Calculated properties

| compound | space group | case | functional | remark | result |
|---|---|---|---|---|---|
| (101)-oriented BaCaY2F10 surface | I4/mmm, #139 | - | band alignment in G0W0 (on r2SCAN's bands) | - | ionisation potential of the most stable crystal face from one-shot GW 10.90 eV; EA (G0W0, most stable surface) 0.01 eV |
| (0001)-oriented Sr2TeBr2 surface | P-3m1, #164 | - | band alignment in G0W0 (on r2SCAN's bands) | - | ionisation potential of the most stable crystal face from one-shot GW 7.31 eV; EA (G0W0, most stable surface) 2.46 eV |
| (101)-oriented KPb5GaO12 surface | C2/m, #12 | - | band alignment in G0W0 (on r2SCAN's bands) | about 0.7 eV more on a face of like energy | ionisation potential of the most stable crystal face from one-shot GW 7.48 eV; G0W0 electron affinity 5.63 eV |
| Ca3GeO4(O2) | Pnma, #62 | (100) facet | band alignment in G0W0 (on r2SCAN's bands) | - | ionisation potential of the most stable crystal face from one-shot GW 5.00 eV; EA (G0W0, most stable surface) -1.07 eV |
| CsGa(SeO4)2 | C2/m | (001) surface | band alignment in G0W0 (on r2SCAN's bands) | about 3.0 eV more on a face of like energy | ionisation potential of the most stable crystal face from one-shot GW 7.21 eV; EA (G0W0, most stable surface) 0.74 eV |
| (010)-oriented Ga3BN4 surface | Cm, #8 | - | band alignment in G0W0 (on r2SCAN's bands) | the crystal distorts in a learned potential | ionisation potential of the most stable crystal face from one-shot GW 6.56 eV; G0W0 electron affinity 2.57 eV |
| (110)-oriented Rb3TeF surface | Pm-3m, #221 | - | band alignment in G0W0 (on r2SCAN's bands) | - | ionisation potential of the most stable crystal face from one-shot GW 3.70 eV; G0W0 electron affinity -0.67 eV |
| (01-12)-oriented Sc4Al2O9 surface | P-3c1, #165 | - | G0W0 from r2SCAN, with the vacuum from r2SCAN | - | ionisation potential of the most stable crystal face from one-shot GW 7.46 eV; EA (G0W0, most stable surface) 0.24 eV |
| GaAl3O6 | C2/m | (100) surface | G0W0 from r2SCAN, with the vacuum from r2SCAN | - | ionisation potential of the most stable crystal face from one-shot GW 8.84 eV; EA (G0W0, most stable surface) 1.88 eV |
| (001)-oriented CsBa3O(N3)2F3 surface | C2/m, #12 | - | band alignment in G0W0 (on r2SCAN's bands) | from the mean of two faces 0.3 eV apart; about 1.0 eV less on a face of like energy | ionisation potential of the most stable crystal face from one-shot GW 6.51 eV; G0W0 electron affinity 1.33 eV |
| (111)-oriented Ba3AlO3NH2 surface | Cmce, #64 | - | band alignment in G0W0 (on r2SCAN's bands) | about 1.0 eV less on a face of like energy | ionisation potential of the most stable crystal face from one-shot GW 5.45 eV; G0W0 electron affinity 0.27 eV |
| (010)-oriented MgAlGeN3 surface | Cc, #9 | - | G0W0 from r2SCAN, with the vacuum from r2SCAN | - | ionisation potential of the most stable crystal face from one-shot GW 7.01 eV; EA (G0W0, most stable surface) 1.89 eV |